According to PBE+D3(BJ), layered α-lithium aluminum oxide (+1% uniaxial deformation along [0001]) has a calculated band gap of 6.4 eV.
At the PBEsol level, O$_6$PbSrZr$_2$ (Pmm2) (+1.6% isotropic strain within the (010) plane) shows a calculated band gap of 3.3 eV.
According to LDA, Ge$_2$SnV (P$\bar{4}$m2) has a calculated band gap of 0.0 eV.
According to HSE06@PBE, Hf$_2$SSe$_5$Zr (P3m1) (+0.5% isotropic strain within the (0001) plane) has a calculated band gap of 1.1 eV.
According to PBEsol, Cd$_3$Ni (Pm$\bar{3}$m) has a calculated band gap of 0.0 eV.
At the GW (G0W0 from PBE) level, cubic tungsten(VI) oxide (+1.6% isotropic strain within the (110) plane) shows a calculated band gap of 1.0 eV. When WO3 (P21/c) is measured, the band gap is 2.7 eV (n-type).
According to HSE06@PBE, SSe$_3$SnZr (P3m1) (-1.2% isotropic strain within the (0001) plane) has a calculated band gap of 1.2 eV.
At the HSE06 level, AsGa$_3$N$_2$ (P3m1) shows a calculated band gap of 0.0 eV.